DFT results

When CoIrNi6 in P4/mmm is calculated with WC (remark: doubtful: it includes the strain energy of another functional's geometry), the formation energy is 0.04 eV per atom.
When InZn2La in Cmcm is calculated with GGA-PBEsol, the formation energy is -0.43 eV per atom.
When FePTe in P2_1/c is calculated with revTPSS (remark: doubtful: it includes the strain energy of another functional's geometry), the formation energy is -0.38 eV per atom.
We ran RPA@r²SCAN on NbTi2Sb in P4/mmm and found that its formation energy is -0.40 eV per atom.
We ran WC on LuCaNaF6 in P3 and found that its formation energy is -3.91 eV per atom.
When Rh6CoCuGa8 in I4/mmm is calculated with MACE-MPA-0 (machine-learned potential), the formation energy is -0.55 eV per atom.
We ran mBEEF on NiLaO2 in P4/mmm (remark: doubtful) and found that its formation energy is -2.45 eV per atom.
We ran LDA on Ga4Y5 in C2/m (remark: doubtful: it includes the strain energy of another functional's geometry) and found that its formation energy is -0.61 eV per atom.
When ZnCd2Te3 in Immm is calculated with HSE (remark: doubtful: it includes the strain energy of another functional's geometry), the formation energy is -0.33 eV per atom.
We ran HSE on CoPtAuAgSn4 in Cm (remark: doubtful: it includes the strain energy of another functional's geometry) and found that its formation energy is -0.13 eV per atom.
We ran r²SCAN+D3(BJ) on C6H6N2OSe2 in P2_1 and found that its formation energy is 0.00 eV per atom.
We ran WC on InNi5 in Cmmm (ferromagnetically ordered) (remark: doubtful: it includes the strain energy of another functional's geometry) and found that its formation energy is 0.01 eV per atom.